When a Zn atom (bonded to 5 O; 2.80 Å from the defect) at interstitial H (charge +1; as a hydroxyl; nearest metals Ga at 2.5 Å, Ga at 2.6 Å, Ga at 2.7 Å, In at 2.8 Å and Zn at 2.8 Å) in a-InGaZnO$_4$ cooled at a rate of 270 × 10¹² K/s is calculated with r2SCAN (remark: such values missed their lab check; a learned potential made the glass), the ⁶⁷Zn C_Q is 18.1 MHz and the η$_Q$ is 0.48.